Zr in place of Al at the 180° domain wall on (10-10) in wurtzite AlN, the zigzag inversion boundary IDB*, charge +1, one defect per 93 Å² of wall, wall moving held flat; PBEsol on r2SCAN+rVV10 geometries (remark: not checked against measurements; uncorrected for its images' field, which can attract the wall); barrier for the wall to step through the defect (easier direction): 2.599 eV; barrier for the wall to step through the defect (harder direction): 2.599 eV; highest overall climb for the wall to pass the defect (easier direction): 2.933 eV; highest overall climb for the wall to pass the defect (harder direction): 2.955 eV
F impurity replacing O at the 180° DW on (010) in the polar o-phase (Pca2_1) of Hf0.5Zr0.5O2, Pbca-like DW, reversed tetragonal mode, in-register polar layers, c-layered cations, q = +1, O site (CN = 3) at nonpolar parent position (0.25, 0.75, 0.25), A_DW = 53 Å² per defect, DW motion via the through-cation-plane O path; PBEsol on r2SCAN+rVV10 geometries (remark: not checked against measurements; uncorrected for its images' field, which can attract the wall); barrier for the wall to step through the defect (easier direction): 0.762 eV; barrier for the wall to step through the defect (harder direction): 0.831 eV; highest overall climb for the wall to pass the defect (easier direction): 0.833 eV; highest overall climb for the wall to pass the defect (harder direction): 0.838 eV
N impurity replacing O at the 180° DW on (010) in the polar o-phase (Pca2_1) of HfO2, with the tetragonal pattern reversed and the polar layers in register, which is locally Pbca, at +1% biaxial strain across the polar axis, charge -1, defect at (0.25, 0.75, 0.25) of the non-polar parent's cell, 3-fold O site, one defect per 53 Å² of wall, wall moving with oxygen crossing the cation plane; LDA on r2SCAN+rVV10 geometries (remark: not checked against measurements; uncorrected for its images' field, which can attract the wall); barrier for the wall to step through the defect (easier direction): 0.838 eV; barrier for the wall to step through the defect (harder direction): 0.884 eV; highest overall climb for the wall to pass the defect (easier direction): 0.908 eV; highest overall climb for the wall to pass the defect (harder direction): 0.940 eV
Zr in place of Ga at the 180° domain wall on (10-10) in wurtzite GaN, the zigzag inversion boundary IDB*, charge +1, one defect per 99 Å² of wall, wall moving held flat; r2SCAN+rVV10 (remark: not checked against measurements; uncorrected for its images' field, which can attract the wall); barrier for the wall to step through the defect (easier direction): 2.997 eV; barrier for the wall to step through the defect (harder direction): 3.003 eV; highest overall climb for the wall to pass the defect (easier direction): 3.516 eV; highest overall climb for the wall to pass the defect (harder direction): 3.560 eV
Si on the Hf sublattice paired with a missing O atom at the 180° ferroelectric domain wall on (010) in polar orthorhombic (Pca2₁) HfO2, opposite sign of tetragonal distortion in the two domains, no polar-layer offset, local Pbca structure, defect of charge 0 at fractional coordinates (0, 0, 0) and (0.25, -0.25, -0.25) of the paraelectric parent, 3-coordinated oxygen site, wall area 53 Å² per defect, oxygen crosses the cation plane as the wall moves; HSE06 on r2SCAN+rVV10 geometries (remark: not checked against measurements; the defect partly reverses its neighbours; a lower path may be missing); barrier for the wall to step through the defect (easier direction): 0.435 eV; barrier for the wall to step through the defect (harder direction): 0.979 eV; highest overall climb for the wall to pass the defect (easier direction): 1.714 eV; highest overall climb for the wall to pass the defect (harder direction): 1.723 eV
S in place of N at the 180° domain wall on (11-20) in wurtzite AlN, the armchair inversion boundary, charge +1, one defect per 107 Å² of wall, wall moving held flat; r2SCAN+rVV10 (remark: not checked against measurements; uncorrected for its images' field, which can attract the wall); barrier for the wall to step through the defect (easier direction): 2.015 eV; barrier for the wall to step through the defect (harder direction): 2.015 eV; highest overall climb for the wall to pass the defect (easier direction): 2.338 eV; highest overall climb for the wall to pass the defect (harder direction): 2.338 eV
a vacancy of O at the 180° domain wall on (100) in polar orthorhombic (Pca21) HfO2, with the tetragonal pattern kept and the polar layers in register, charge +2, defect at (0.25, 0.25, 0.25) of the non-polar parent's cell, 4-fold O site, one defect per 51 Å² of wall, wall moving with oxygen staying in its cation tetrahedron; r2SCAN+rVV10 (remark: not checked against measurements; the fixed cell favours places midway through a step; depends on the cell's width; uncorrected for its images' field, which can attract the wall); barrier for the wall to step through the defect (easier direction): 0.026 eV; barrier for the wall to step through the defect (harder direction): 0.235 eV; highest overall climb for the wall to pass the defect (easier direction): 0.612 eV; highest overall climb for the wall to pass the defect (harder direction): 0.629 eV
Hf on the Al site at the 180° domain boundary on the (21-30) plane in wurtzite AlN, kinked IDB* (one kink per 2½ cells) advancing by kink motion, +4% biaxial strain in the plane normal to the polar axis, defect charge +1, wall area per defect 83 Å²; LDA on r2SCAN+rVV10 geometries (remark: not checked against measurements; uncorrected for its images' field, which can attract the wall); barrier for the wall to step through the defect (easier direction): 0.388 eV; barrier for the wall to step through the defect (harder direction): 0.393 eV; highest overall climb for the wall to pass the defect (easier direction): 0.745 eV; highest overall climb for the wall to pass the defect (harder direction): 0.759 eV
a vacancy of O at the 180° domain wall on (100) in tetragonal BaTiO3, with a and b clamped to SrTiO3, charge +2, defect at (0.5, 0, 0.5) of the non-polar parent's cell, one defect per 65 Å² of wall, wall moving held flat; PBEsol on r2SCAN+rVV10 geometries (remark: not checked against measurements; uncorrected for its images' field, which can attract the wall); barrier for the wall to step through the defect (easier direction): 0.310 eV; barrier for the wall to step through the defect (harder direction): 0.310 eV; highest overall climb for the wall to pass the defect (easier direction): 0.312 eV; highest overall climb for the wall to pass the defect (harder direction): 0.313 eV
Mg-for-Ti substitution at the (100) 180° domain wall of tetragonal PbTiO3, a and b constrained to SrTiO3 substrate values, total defect charge q = -2, defect at x, y, z = (0.5, 0.5, 0.5) in the non-polar parent phase cell, one per 65 Å² of wall area, no bowing or kinks during wall motion; LDA on r2SCAN+rVV10 geometries (remark: not checked against measurements; uncorrected for its images' field, which can attract the wall; may not be converged with the cell's length); barrier for the wall to step through the defect (easier direction): 0.214 eV; barrier for the wall to step through the defect (harder direction): 0.215 eV; highest overall climb for the wall to pass the defect (easier direction): 0.553 eV; highest overall climb for the wall to pass the defect (harder direction): 0.556 eV
Al impurity replacing Hf at the 180° DW on (100) in the polar o-phase (Pca2_1) of HfO2, unflipped tetragonal distortion, zero polar-layer shift across the wall, q = -1, defect at x = 0, y = 0, z = 0 of the nonpolar parent cell, areal density 1/(51 Å²) on the wall, wall migration with oxygen remaining in the same tetrahedral hole; PBEsol on r2SCAN+rVV10 geometries (remark: not checked against measurements; the fixed cell favours places midway through a step; depends on the cell's width; uncorrected for its images' field, which can attract the wall); barrier for the wall to step through the defect (easier direction): 0.200 eV; barrier for the wall to step through the defect (harder direction): 0.200 eV; highest overall climb for the wall to pass the defect (easier direction): 0.394 eV; highest overall climb for the wall to pass the defect (harder direction): 0.402 eV
Cr on the Al site at the 180° domain boundary on the (11-20) plane in wurtzite AlN, armchair inversion domain boundary, supercell charge 0, wall cross-section 107 Å² per defect, wall advancing without bending; LDA on r2SCAN+rVV10 geometries (remark: not checked against measurements; one structure has almost no gap); barrier for the wall to step through the defect (easier direction): 1.784 eV; barrier for the wall to step through the defect (harder direction): 1.785 eV; highest overall climb for the wall to pass the defect (easier direction): 2.197 eV; highest overall climb for the wall to pass the defect (harder direction): 2.209 eV
Nb in place of Li at the 180° domain wall on (11-20) in R3c LiNbO3, the Y wall, charge +4, defect at (0.25, 0.25, 0.25) of the non-polar parent's rhombohedral cell, one defect per 82 Å² of wall; HSE06 on r2SCAN+rVV10 geometries (remark: not checked against measurements; uncorrected for its images' field, which can attract the wall); barrier for the wall to step through the defect (easier direction): 1.297 eV; barrier for the wall to step through the defect (harder direction): 1.301 eV; highest overall climb for the wall to pass the defect (easier direction): 1.328 eV; highest overall climb for the wall to pass the defect (harder direction): 1.411 eV
vacant O site at the 180° domain wall lying in the (100) plane of the polar o-phase (Pca2₁) of Hf0.5Zr0.5O2, with the tetragonal pattern reversed and the polar layers in register, cations ordered in planes that alternate along c, charge 0, defect at (0.25, 0.25, 0.25) of the non-polar parent's cell, 4-fold O site, one defect per 51 Å² of wall, wall moving with oxygen crossing the cation plane; LDA on r2SCAN+rVV10 geometries (remark: not checked against measurements); barrier for the wall to step through the defect (easier direction): 0.065 eV; barrier for the wall to step through the defect (harder direction): 0.222 eV; highest overall climb for the wall to pass the defect (easier direction): 0.244 eV; highest overall climb for the wall to pass the defect (harder direction): 0.280 eV; barrier for the same area of wall without the defect: 0.138 eV
Mg on the Ga site at the 180° domain boundary on the (10-10) plane in wurtzite GaN, zigzag inversion domain boundary (IDB*), charge state q = -1, one defect per 197 Å² of wall, planar wall motion; HSE06 on r2SCAN+rVV10 geometries (remark: not checked against measurements; uncorrected for its images' field, which can attract the wall); barrier for the wall to step through the defect (easier direction): 6.404 eV; barrier for the wall to step through the defect (harder direction): 6.595 eV; highest overall climb for the wall to pass the defect (easier direction): 6.745 eV; highest overall climb for the wall to pass the defect (harder direction): 6.745 eV
vacant O site at the 180° domain wall lying in the (010) plane of the polar o-phase (Pca2₁) of ZrO2, 3-coordinate O site, defect at (0.25, 0.75, 0.25) of the nonpolar prototype cell, charge state 0, one per 54 Å² of a Pbca-type wall that reverses the tetragonal pattern, keeps polar-layer registry and moves with O crossing the cation plane; r2SCAN on r2SCAN+rVV10 geometries (remark: not checked against measurements); barrier for the wall to step through the defect (easier direction): 0.598 eV; barrier for the wall to step through the defect (harder direction): 0.656 eV; highest overall climb for the wall to pass the defect (easier direction): 0.731 eV; highest overall climb for the wall to pass the defect (harder direction): 0.746 eV; barrier for the same area of wall without the defect: 0.688 eV